DFT results

Ir(111) (clean surface), tetrakis(dimethylamido)hafnium adsorbed on a full inhibitor layer of (dimethylamino)trimethylsilane (bound by SiMe3(NMe2) → SiC5H14N* + ½ H2; 1.9 per nm²), less one molecule per cell,, 1.59 nm² surface unit cell / r2SCAN+rVV10 / shortest N–Ir distance between the molecule and the surface (N in the molecule, Ir in the surface) 2.14 angstrom / shortest Hf–Ir distance between the molecule and the surface (Hf in the molecule, Ir in the surface) 2.74 angstrom / z-position of the precursor Hf relative to the top heavy atom of the undisturbed layer -2.3 angstrom / net molecular charge in the adsorbed state (Bader partitioning) 0.31 e